Computed values

MgAg2I4 (space group I-42m, no. 121) / PBEsol+D3(BJ) / compression modulus 25 GPa
BaSr3Ta4Ir4 (space group I4mm, no. 107) / PET-MAD-S 1.6 (machine-learned potential) / compression modulus 55 GPa
CaAlGeO4F (space group C2/c) / DFT-PBEsol / compression modulus 116 GPa
Rb3Li2I5 (space group Immm) / PET-OMAD-S (machine-learned potential) / compression modulus 14 GPa
W4Mo3 (space group C2/m, no. 12) / EAM (force field) / compression modulus 291 GPa
La2Pd5Pt7Sb2 (space group Fmm2, no. 42) / PET-MAD-S 1.6 (machine-learned potential) / compression modulus 145 GPa
RbK2Tl3I6 (space group C2/m, no. 12) / DFT-PBEsol (remark: doubtful: it relaxed to a cell whose proportions differ from the given one's by over 8%) / compression modulus 15 GPa
Ru3Co2Ni (space group P3m1, no. 156) / MACE-MPA-0 (machine-learned potential) / compression modulus 235 GPa